## fragmentation of gaseous Mg(SiH3)2 into Mg(SiH3) and SiH3⁻ upon electron capture
PBE0-D3(BJ)//ωB97X-D3(BJ) results
remark: not checked against measurements
0 K thermochemical threshold energy: 1.09 eV

## otherwise hydrogen-covered silicon (110) surface, reaction SbH3(g) → SbH2* + H* (dissociative adsorption) at two bonded surface atoms (bare Si and bare Si), surface cell area 1.25 nm²
HSE06-D3(BJ)//r²SCAN+rVV10 results
remark: not checked against measurements
precursor-state adsorption energy before reaction (negative = bound): -0.68 eV
E_rxn (product vs. separated reactants): -2.93 eV

## SiMe3(NMe2) adsorbed on bare monoclinic HfO2(-111), coverage 0.76 per nm², intact
RPA+rSE@PBEsol//r²SCAN+rVV10 results
remark: not checked against measurements
binding energy to the surface (negative if bound): -1.45 eV

## I adatom on Si-terminated tetragonal WSi2(112)
RPBE//rev-vdW-DF2 results
remark: the same calculation in rev-vdW-DF2 missed its lab check
ΔE_ads (negative for stable adsorption): -2.35 eV
formation energy w.r.t. HI(g) + H2(g): -1.32 eV

## wurtzite AlN with B on 8.33% of the cation sites, (0001) film at -3% biaxial strain, one quasi-random Al44B4N48 cell, uniform polarization reversal through the layered hexagonal structure
DFT-LDA results
remark: not checked against measurements
ferroelectric switching barrier: 592.3 meV per formula unit
energy offset of the reversed-polarization state from the starting state, without dopant migration: 0.0 meV per formula unit

## alpha-SnO, germanium dopant on a tin site (Ge_Sn), dopant-favourable growth limit, (Δμ_Ge, Δμ_Sn) = (0, 0) eV with respect to the elements
r²SCAN+rVV10 with HSE06 band edges results
remark: an unsure finite-size correction; not checked against measurements
formation energy at the VBM for charge state 0: 0.66 eV
formation energy with the Fermi level at midgap: 0.66 eV

## N2H4* on Ir(111)
RPBE//rev-vdW-DF2 results
remark: the same calculation in rev-vdW-DF2 missed its lab check
ΔE_ads (negative for stable adsorption): -0.74 eV
formation energy w.r.t. NH3(g) + H2(g): 1.27 eV

## Si3Ge (P-4m2) with a substitutional C concentration of 7.5×10²⁰/cm³ (2.08% of Si lattice sites), ordered alloy, periodic array of neutral dopants, site beside 4 Si, at the undoped r2SCAN lattice, site symmetry -42m, no spin-orbit coupling
HSE06 on r²SCAN geometries results
remark: this method missed its lab check; another form is close in energy, and other methods may prefer it
theoretical doping-induced band gap change between the host-like band edges: -0.016 eV